First-principles data

Compound  Case  Method  Remark  Result
an extra Nb atom in amorphous W39Si23N38  relaxed from the largest voids, mean over sites  r2SCAN  this method missed its lab check; a learned potential made the glass; the glass settled further at some sites; other atoms move most in some hops; single hops understate the barrier to diffusion  minimum migration energy for one hop 1.84 eV
an extra La atom in amorphous Zr41Si11N48  relaxed from the largest voids, mean over sites  r2SCAN  this method missed its lab check; a learned potential made the glass; other atoms move most in some hops; single hops understate the barrier to diffusion  minimum migration energy for one hop 2.24 eV
added K atom in a-Ta₅₀N₃₂O₁₈  relaxation started from the biggest holes in the network, averaged over sites  PBEsol on r²SCAN geometries  the same calculation in r2SCAN missed its lab check; a learned potential made the glass; some hops end in hardly any well; the glass settled further at some sites; other atoms move most in some hops; single hops understate the barrier to diffusion  minimum migration energy for one hop 2.06 eV; solution energy at the saddle point of the lowest-barrier hop, relative to bulk K 2.27 eV
added Pd atom in a-W₄N  relaxation started from the biggest holes in the network, averaged over sites  RPBE on r²SCAN geometries  the same calculation in r2SCAN missed its lab check; a learned potential made the glass; some hops end in hardly any well; single hops understate the barrier to diffusion  minimum migration energy for one hop 1.83 eV
added Ge atom in a-Ti₃₈B₂₅N₃₇  relaxation started from the biggest holes in the network, averaged over sites  r2SCAN  this method missed its lab check; a learned potential made the glass; other atoms move most in some hops; single hops understate the barrier to diffusion  minimum migration energy for one hop 0.95 eV; solution energy at the saddle point of the lowest-barrier hop, relative to bulk Ge 2.93 eV
added Ta atom in a-Ru₄₆W₂₈N₂₆  relaxation started from the biggest holes in the network, averaged over sites  PBEsol on r²SCAN geometries  the same calculation in r2SCAN missed its lab check; a learned potential made the glass; some hops end in hardly any well; the glass settled further at some sites; single hops understate the barrier to diffusion  minimum migration energy for one hop 1.39 eV; solution energy at the saddle point of the lowest-barrier hop, relative to bulk Ta 0.51 eV
added Nb atom in a-MoN  relaxation started from the biggest holes in the network, averaged over sites  r2SCAN  this method missed its lab check; a learned potential made the glass; single hops understate the barrier to diffusion  minimum migration energy for one hop 1.35 eV; solution energy at the saddle point of the lowest-barrier hop, relative to bulk Nb 0.53 eV
added Hf atom in a-Ni₅₀Zr₅₀  relaxation started from the biggest holes in the network, averaged over sites  RPBE on r²SCAN geometries  the same calculation in r2SCAN missed its lab check; a learned potential made the glass; other atoms move most in some hops; single hops understate the barrier to diffusion  minimum migration energy for one hop 1.10 eV